DFT results

Q: What does LAK give for ordered Cd<sub>0.625</sub>Zn<sub>0.375</sub>S in Cm (remark: doubtful: it includes the strain energy of another functional's geometry)?
A: The formation enthalpy is -1.0 eV/atom.

Task: estimate the r2SCAN+rVV10+SOC result for YSc<sub>2</sub>In<sub>2</sub>N<sub>5</sub> (yttrium scandium indium nitride) in Imm2.
Answer: formation enthalpy -1.3 eV/atom

Q: What does GGA-PBEsol give for ordered In0.25Ga0.25Al0.5Sb in P3m1, #156 (P3m1 order with 30% unlike pairs)?
A: The formation enthalpy is -0.1 eV/atom.

Task: estimate the GGA-PBEsol result for InLiO (indium lithium oxide) in P4/mmm.
Answer: formation enthalpy -1.2 eV/atom

Q: What does LAK give for HfMoN2 in C2/m (remark: doubtful: it includes the strain energy of another functional's geometry)?
A: The formation enthalpy is -1.0 eV/atom.

Task: estimate the rev-vdW-DF2 result for indium sesquitelluride in C2/m (remark: doubtful: it includes the strain energy of another functional's geometry).
Answer: formation enthalpy -0.2 eV/atom
When In2Te3 (F-43m) is measured, the formation enthalpy is -191.7 kJ/mol.

Q: What does PET-OMat-S (machine-learned potential) give for ZrNbSi2 in Pmc21?
A: The formation enthalpy is -0.8 eV/atom.

Task: estimate the GGA-PBEsol result for La<sub>2</sub>AuZn intermetallic in P4/mmm.
Answer: formation enthalpy -0.5 eV/atom

Q: What does GGA-PBE give for VRuO<sub>4</sub> (vanadium ruthenium oxide) in Cmmm (remark: doubtful: it includes the strain energy of another functional's geometry)?
A: The formation enthalpy is -1.7 eV/atom.

Q: What does GGA-PBE give for K<sub>6</sub>NbVSe<sub>8</sub> (potassium niobium vanadium selenide) in R3?
A: The formation enthalpy is -1.1 eV/atom.

Task: estimate the GGA-PBE result for lithium metagallate in P3m1.
Answer: formation enthalpy -1.9 eV/atom

Task: estimate the GGA-PBE result for tetragonal SrCdO2 in P4/mmm, #123.
Answer: formation enthalpy -1.8 eV/atom

Q: What does GGA-PBE give for ordered Sn<sub>0.25</sub>Ge<sub>0.75</sub>O in Pm (remark: doubtful: it includes the strain energy of another functional's geometry)?
A: The formation enthalpy is -1.1 eV/atom.

Task: estimate the revPBE+D3(BJ) result for hexagonal gallium monotelluride.
Answer: formation enthalpy -0.3 eV/atom
When GaTe (C2/m) is measured, the formation enthalpy is -78.8 kJ/mol (298 K, calorimetry).

Task: estimate the rev-vdW-DF2 result for Ca<sub>2</sub>GaGe (calcium gallium germanide) in Amm2.
Answer: formation enthalpy -0.6 eV/atom

Task: estimate the PET-OMat-S (machine-learned potential) result for ordered Sn<sub>0.5</sub>Ge<sub>0.5</sub>Se in Cm.
Answer: formation enthalpy -0.3 eV/atom

Task: estimate the GGA-PBEsol result for As<sub>2</sub>GaN<sub>3</sub> in P3m1.
Answer: formation enthalpy 0.4 eV/atom

Task: estimate the PBE+D4 result for ordered Mg<sub>0.25</sub>Zn<sub>0.75</sub>O in I-42m (remark: doubtful: it includes the strain energy of another functional's geometry).
Answer: formation enthalpy -1.8 eV/atom

Q: What does rVV10 give for TaNbSe<sub>3</sub>Te in P3m1?
A: The formation enthalpy is -0.6 eV/atom.

Q: What does GGA-PBE give for Pb<sub>2</sub>ZrSnO<sub>6</sub> (lead zirconium tin oxide) in I4mm (remark: doubtful: it includes the strain energy of another functional's geometry)?
A: The formation enthalpy is -1.9 eV/atom.

Q: What does PBE+U give for Li<sub>5</sub>NiSi<sub>2</sub>O<sub>8</sub> in C2?
A: The formation enthalpy is -2.5 eV/atom.

Q: What does PET-MAD-S 1.6 (machine-learned potential) give for HfMoPt8 in P-1?
A: The formation enthalpy is -0.6 eV/atom.

Task: estimate the PBE+D3 result for AuSbF<sub>2</sub>Br<sub>2</sub> in P4mm (remark: doubtful: it includes the strain energy of another functional's geometry).
Answer: formation enthalpy -1.1 eV/atom

Q: What does GGA-PBE give for Fe<sub>2</sub>GaP (iron gallium phosphide) in P2<sub>1</sub>?
A: The formation enthalpy is -0.3 eV/atom.